DFT results

## diamond cubic elemental silicon, pair made of a Fe interstitial and a substitutional Au atom, charge 0, spin 3/2, about Cs symmetry, nucleus: Au with 4 Si at 2.33 to 2.47 Å and 1 Fe at 2.56 Å, part of the defect, 2.56 Å from the atom with the most spin
hybrid DFT (HSE06) results
remark: transition-metal guests' couplings missed their lab check
¹⁹⁷Au principal hyperfine coupling constant of smallest magnitude: 2.31 MHz
middle-magnitude ¹⁹⁷Au hyperfine A-tensor eigenvalue: 4.85 MHz
¹⁹⁷Au principal hyperfine coupling constant of largest magnitude: 9.72 MHz
¹⁹⁷Au isotropic hyperfine constant, core-polarization contribution: 1.45 MHz